DFT results

At the r2SCAN level, the (310) surface of Sr2PrCu2GaO7 in Ima2 (ending in Cu over Ga) shows an electron work function of 3.66 eV.

At the r²SCAN+rVV10 level, a La4GeAsSe2(001) slab in P2/m, monoclinic (a half-occupied layer of AsSe termination above 2 La) shows an electron work function of 4.32 eV.

At the r2SCAN level, the (111) surface of β-brass (CuZn) (a half-occupied layer of Cu termination above Zn) shows an electron work function of 4.48 eV.

At the r2SCAN level, the (10-11) surface of Sc9Ga3O2 in P-3m1 (ending in Sc3Ga3 over Sc6O2) shows an electron work function of 3.07 eV.

At the r2SCAN level, a Ti4NiPd(001) slab in P4/mmm, tetragonal (Ti termination above Ti and Ni) shows an electron work function of 3.58 eV.

At the r2SCAN level, a Sc3As2(100) slab in Pnma, orthorhombic (Sc termination above As and Sc) shows an electron work function of 3.14 eV.

At the r2SCAN level, a TbCu4Au(111) slab in F-43m, cubic (3 Cu termination above Tb) shows an electron work function of 4.73 eV.

According to r2SCAN, the (100) surface of cubic perovskite BaMoO3 in Pm-3m (ending in MoO2 over BaO) has an electron work function of 3.53 eV.